Simulation summary

According to HSE06 on r2SCAN geometries, an O atom (bonded to 1 In, 1 Ga and 1 Zn; 2.50 Å from the defect) at interstitial H (charge +1; as a hydroxyl; nearest metals Zn at 2.4 Å, In at 2.5 Å, Zn at 2.8 Å, Zn at 2.9 Å and Ga at 3.2 Å) in a-InGaZnO4 (low density, 4.75 g/cc) (remark: such values missed their lab check; a learned potential made the glass; includes a lasting rearrangement of the glass) has a C_Q(¹⁷O) of 4.75 MHz.